DFT results

compound	space group	functional	longitudinal speed of sound in a polycrystal [km/s]	transverse speed of sound in a polycrystal [km/s]	elastic Debye temperature [K]
MgRuSn2O6	C2/m	PBEsol	5.538	2.745	405.9
ZrPd2	Fddd, orthorhombic	PBEsol	4.610	1.625	215.4
Al2B2As3P	Pm	PBEsol	6.579	3.822	490.0
ScAgZnAl	F-43m, cubic	PET-OMAD-S (machine-learned potential)	4.679	2.240	294.5
Sr3PBr3	Pm-3m, cubic	PET-OMAD-S (machine-learned potential)	3.946	2.291	236.4
Sc3CoNiZn	I4/mmm, tetragonal	PBEsol	5.498	2.859	378.9
Ba2GaNbO6	Fm-3m, cubic	PET-MAD-S 1.6 (machine-learned potential)	6.539	3.772	528.4
Mg3Hf5Zr	Cm, monoclinic	r²SCAN	4.192	2.493	290.2
Ba4Ag	Pm-3m, cubic	SevenNet-0 (machine-learned potential)	2.340	1.483	127.1
Po3SeS5	P1, triclinic	rVV10	3.044	1.698	186.1
CoPdNi4	F-43m, cubic	MACE-MPA-0 (machine-learned potential)	5.671	2.786	404.7
Nb5VAl2	I4/mmm, tetragonal	PBEsol	5.809	2.807	369.0